{"formula": "CuPt-ordered Ga2PAs", "sg": "R3m", "case": "(11-20) surface, 4.0 Å film", "xc": "PBE", "surface energy γ [J m-2]": 0.48}